interstitial hydrogen in low-density amorphous InGaZnO<sub>4</sub> (5.53 g/cm³), charge 0, with H bonded to In at 2.11 Å, and 1.98 Å from the nearest O
functional: r2SCAN meta-GGA
remark: a learned potential made the glass
Bader charge on H: -0.14 e

aqueous-phase reaction of H<sub>2</sub>F<sub>3</sub>⁻ with GeH<sub>2</sub>(GeH<sub>3</sub>)-GeH<sub>3</sub> (Ge cluster model) that breaks the Ge-Ge bond, 3 further explicit waters, etchant at 1 mol/L, an alternative to the lowest path found, direct path with no adduct
functional: LC-ωPBE-D3(BJ)/SMD//B3LYP-D4
remark: this method missed its lab check; ωB97M-V's barriers for Ge and SiGe are far above those from measured etch rates
activation free energy at 25 °C (largest rise from the reactants or any earlier minimum): 167.6 kJ/mol

an adlayer of CH on Mo/Si-terminated tetragonal MoSi2(110), 1.25 nm² cell
functional: r2SCAN+rVV10//rev-vdW-DF2
remark: not checked against measurements
E<sub>form</sub> per adsorbate (mean, 0.8 nm⁻², reference states CH<sub>4</sub>(g), H<sub>2</sub>(g)): 0.25 eV
E<sub>form</sub> per adsorbate (mean, 2.4 nm⁻², reference states CH<sub>4</sub>(g), H<sub>2</sub>(g)): 0.45 eV
E<sub>form</sub> per adsorbate (mean, 5.6 nm⁻², reference states CH<sub>4</sub>(g), H<sub>2</sub>(g)): 0.91 eV
E<sub>form</sub> per adsorbate (mean, 6.4 nm⁻², reference states CH<sub>4</sub>(g), H<sub>2</sub>(g)): 1.10 eV
E<sub>form</sub> per adsorbate (mean, 8.0 nm⁻², reference states CH<sub>4</sub>(g), H<sub>2</sub>(g)): 1.46 eV

Σ21 (111) twist grain boundary in fluorite NiSi2
functional: r2SCAN meta-GGA
remark: not checked against measurements
grain boundary energy per unit area: 0.736 J/m^2
excess volume per unit area: 0.35 Å